Task: estimate the r²SCAN result for As1 Ba2 I2 Sb1 Sr2 (No. 10) (remark: doubtful).
Answer: directionally averaged hole effective mass (harmonic mean) 0.740 m_e

Q: What does optPBE-vdW give for H4 N1 Na1 S4 W1 (No. 82)?
A: The directionally averaged hole effective mass (harmonic mean) is 1.378 m_e.